Simulation summary

crystal  system  functional  remark  Arrhenius activation energy for molecular desorption (250 °C) [eV]  log10(A_des / s⁻¹) for molecular desorption at 250 °C  log10 of the rate coefficient for molecular desorption in s⁻¹ at 150 °C  log10 of the rate coefficient for molecular desorption in s⁻¹ at 250 °C  log10 of the rate coefficient for molecular desorption in s⁻¹ at 350 °C  log10 of the rate coefficient for molecular desorption in s⁻¹ at 450 °C
amorphous HfO2 with 6.7×10¹⁴ OH/cm²  CF3C2H4SH adsorbed, 1.19 nm² supercell  transition-state theory on r²SCAN+rVV10  not checked against measurements; one patch of a glass that a learned potential made  1.07  18.7  5.9  8.3  10.0  11.2